DFT results

At the optPBE-vdW level, Ni8Cu2Au [C2/m] (remark: doubtful: it includes the strain energy of another functional's geometry) shows an energy of mixing from Ni8Cu3 and Ni8Au3 in the C2/m structure of -2.208 meV/atom.